Computed values

[r2SCAN+rVV10] Tl3PS4 (space group #62), at 300 K: lattice thermal conductivity along the a axis within a single 100 nm grain = 0.28 W/(m·K), b-axis κph within one 100 nm crystallite = 0.28 W/(m·K), intragrain lattice thermal conductivity along c for a grain size of 100 nm = 0.26 W/(m·K)
[r2SCAN+U+rVV10] MgNi3F8 (space group #166), at 600 K: lattice thermal conductivity along the a axis within a single 100 nm grain = 7.1 W/(m·K), b-axis κph within one 100 nm crystallite = 7.1 W/(m·K), intragrain lattice thermal conductivity along c for a grain size of 100 nm = 1.5 W/(m·K)